* amorphous-phase InGaZnO4, O atom (bonded to 2 In, 1 Ga and 1 Zn; 3.39 Å from the defect) at interstitial H (charge -1; as a hydroxyl; nearest metals Zn at 2.5 Å, Ga at 2.6 Å, Ga at 2.6 Å, Zn at 2.7 Å and In at 3.0 Å): LAK on r2SCAN geometries (remark: such values missed their lab check; a learned potential made the glass; it may ionize in a larger cell; metals trap two of the electrons, and in HSE06 such forms are almost never as stable as charge +1; includes a lasting rearrangement of the glass; the sign means little, as η is near 1) quadrupole coupling C_Q of ¹⁷O -3.06 MHz